Computed values

## hydrogenated amorphous Si network (H<sub>12</sub>Si<sub>108</sub>) in which 10% of the atoms are H, reaction Si-Si + H2S → Si-SH + H-Si of one molecule with one Si-Si bond, typical single bond, r = 2.29 Å, attacked Si (1 H, 3 Si), leaving Si (4 Si, at 103°, 113° and 123° to the bond)
r2SCAN+rVV10 results
remark: barely checked against measurements; a learned potential made the glass; probably about 0.2 eV too low, to judge by coupled cluster on molecules; the attacked bond doesn't fully break
activation barrier (from the molecule's lowest state beside the bond): 1.44 eV

## gaseous ZrH(vinyl)3, name: hydridotrivinylzirconium
ωB97M-V//ωB97X-D3(BJ) results
C 2p share of the orbital emptied by vertical ionization: 64 %
H 1s share of the orbital emptied by vertical ionization: 18 %
Zr 5s share of the orbital emptied by vertical ionization: 8 %
C 2s share of the orbital emptied by vertical ionization: 6 %
root-mean-square radius of the orbital emptied by vertical ionization: 2.3 Å

## a-InGaZnO (In:Ga:Zn = 3:1:2), Zn atom (bonded to 4 O; 2.31 Å from the defect) at interstitial H (charge +1; as a hydroxyl; nearest metals Zn at 2.3 Å, Zn at 2.5 Å, Zn at 2.8 Å, Ga at 3.1 Å and Zn at 3.1 Å)
HSE06 on r2SCAN geometries results
remark: such values missed their lab check; a learned potential made the glass
quadrupole coupling C_Q of ⁶⁷Zn: 43.4 MHz

## O vacancy plus H close to the interface between monoclinic-phase HfO<sub>2</sub>(001) and amorphous SiO<sub>2</sub>, distance to interface 1 = 0.7 Å, in m-HfO<sub>2</sub>
r2SCAN meta-GGA results
remark: one site in one model; not checked against measurements
binding energy (positive if bound) relative to a free H atom (charge +1 before and after): 3.77 eV

## the reaction Al(C2H5)2(EtCp)* → Al(C2H5)(EtCp)* + C2H5* on Al-terminated Ni2Al3(10-11)
rev-vdW-DF2 results
remark: this method missed its lab check
energy of the transition state relative to the gas-phase reactant: -1.37 eV

## amorphous In-Zn oxide (In:Zn = 5:1), In atom (bonded to 5 O; to 6 O without the defect; 2.36 Å from the defect) at an O vacancy (charge +2; the missing O was bonded to 4 In; nearest metals In at 2.4 Å, In at 2.4 Å, In at 2.5 Å, In at 2.6 Å and Zn at 3.7 Å)
r2SCAN meta-GGA results
remark: such values missed their lab check, which had only other elements; a learned potential made the glass
quadrupole coupling C_Q of ¹¹⁵In: 280 MHz
field-gradient asymmetry η: 0.03

## gaseous AsMe2(iPr), name: isopropyldimethylarsine
G0W0@ωB97X-D3(BJ)//ωB97X-D3(BJ) results
remark: not checked against measurements
binding energy of occupied level 12 (counted from the highest, with levels of like energy grouped): 22.2 eV
binding energy of occupied level 13 (counted from the highest, with levels of like energy grouped): 23.1 eV
binding energy of occupied level 14 (counted from the highest, with levels of like energy grouped): 24.9 eV

## wet-etch step in which liquid water breaks the Si-H bond of the silicon model cluster SiH(SiH<sub>3</sub>)F-H, associative pathway in pure water, 3 extra explicit H2O
r2SCAN-D4/SMD//B3LYP-D4 results
remark: this method missed its lab check
Gibbs energy of the reactant complex relative to the separated reactants (25 °C): 17.7 kJ/mol
Gibbs energy of the intermediate relative to the separated reactants (adduct, 25 °C): 53.1 kJ/mol
Gibbs energy of the second transition state relative to the separated reactants (Si-H breaks and H transfer, 25 °C): 49.7 kJ/mol
Gibbs energy of the product complex relative to the separated reactants (25 °C): -73.2 kJ/mol

## bare diamond(100), with symmetric dimers (2×1), C atom (bonded to H and 2 C, and to C of the surface; one of 3 alike) of intact adsorbed pyridine, coverage = 0.99/nm2
r2SCAN ΔSCF on r2SCAN+rVV10 geometries results
remark: not checked against measurements
core-level C 1s binding-energy shift (relative to C bonded to H and 2 C in gaseous pyridine, a mean over 3 such atoms): -0.25 eV
initial-state part of the C 1s shift (relative to C bonded to H and 2 C in gaseous pyridine, a mean over 3 such atoms): 1.25 eV
final-state (screening) part of the C 1s shift (relative to C bonded to H and 2 C in gaseous pyridine, a mean over 3 such atoms): -1.50 eV

## O vacancy with added NH near the a-Al<sub>2</sub>O<sub>3</sub>/a-InGaZnO<sub>4</sub> interface, d<sub>int</sub> = 0.2 Å (in a-InGaZnO<sub>4</sub>, from interface #1)
r2SCAN meta-GGA results
remark: one site in one model; the passivant doesn't stay bonded at the defect; this method missed its lab check
O-H bond length (charge state +5): 0.970 Å
harmonic O-H stretch wavenumber (charge state +5): 3648 cm-1
anharmonic O-H stretch wavenumber (charge state +5): 3450 cm-1
harmonic O-D stretch wavenumber (charge state +5): 2656 cm-1
anharmonic O-D stretch wavenumber (charge state +5): 2550 cm-1

## amorphous SiO<sub>2</sub> slab carrying 4.1 F atoms per nm² of surface, etch step (*O)SiF3 + ClF3(g) → *OClF2 + SiF4(g) (ClF3 breaking the last Si-O back bond; once the site has reacted with 2 HF), reacting Si initially has nearest neighbors F at 1.56, 1.57 and 1.57 Å and O at 1.60 Å and loses its bond to the one at 1.60 Å, 1.45 nm² cell
transition-state theory on RPBE//r2SCAN+rVV10 results
remark: r2SCAN+rVV10 missed its lab check on barriers; a lower path may exist; one patch of a glass that a learned potential made; one site of one small amorphous model; the surface is metastable, as it has a lower form
log10 of the rate of crossing the barrier in s⁻¹ (from the gas at 1 Torr, per free site, 25 °C): -37.8
log10 of the rate of crossing the barrier in s⁻¹ (from the gas at 1 Torr, per free site, 250 °C): -21.8
log10 of the rate of crossing the barrier in s⁻¹ (from the gas at 1 Torr, per free site, 600 °C): -13.1
log10 of the rate constant of crossing the barrier in s⁻¹ (from the adsorbed state, 25 °C): -27.4

## hydroxylated α-Al<sub>2</sub>O<sub>3</sub>(1-102) slab bearing 4.1 terminal and 4.1 bridged OH per square nanometer of surface, band of the antisymmetric Si-C stretch of CH3 bonded to Si (mixed with the rock of CH3 bonded to Si; one mode per cell) at the reacting site after the step O-H* + SiMe3(NMe2) → O-SiMe3* + HNMe2, lateral cell size 1.2 nm²
r2SCAN+rVV10 results
remark: not checked against measurements; the product may have lower forms
infrared intensity (per cell, field normal to the surface): 0.1 km/mol

## intergranular diffusion of In along the Σ5 (310)[001] symmetrical tilt boundary in fcc Rh
DFT (PBEsol) results
remark: the same calculation in r2SCAN missed its lab check; may depend on the cell's width
activation energy including any defect formation (along [001]): 2.09 eV
activation energy including any defect formation (along [1-30]): 2.36 eV
activation energy in the easiest direction minus the bulk's: -1.68 eV
activation energy in the easiest direction minus the bulk's, plus the segregation energy: -2.45 eV

## amorphous In-Ga oxide (In:Ga = 3:1), O atom (bonded to 2 In and 1 Ga; 3.63 Å from the defect) at an O vacancy holding one H (charge +1; as H on metal; the missing O was bonded to 4 In; nearest metals In at 2.0 Å, In at 2.2 Å, In at 2.4 Å, In at 2.6 Å and In at 3.3 Å)
HSE06 on r2SCAN geometries results
remark: such values missed their lab check; a learned potential made the glass
quadrupole coupling C_Q of ¹⁷O: 4.94 MHz

## subsurface interstitial H under the Al-terminated γ-TiAl(110) surface, indices of the four-atom cell, 1.5 H atoms/nm², most stable site 2.15 to 5 Å deep
r2SCAN+rVV10 on rescaled rev-vdW-DF2 geometries results
remark: the same calculation in rev-vdW-DF2 missed its lab check on pure metals; the slab may have a lower magnetic state
absorption energy (H taken from gaseous ½ H2, negative if exothermic): -0.20 eV
energy relative to H on the surface: 0.39 eV

## monoclinic ZrO2 (space group P21/c), F on O's site next to Ga on Zr's site, charge 0, on the O site with 3 Zr at 2.05 to 2.16 Å, atom: F with 2 Zr at 2.19 to 2.26 Å, 1 Ga at 2.32 Å and 5 O at 2.59 to 2.80 Å, part of the defect
r2SCAN meta-GGA results
Bader charge of F (ground state): -0.80 e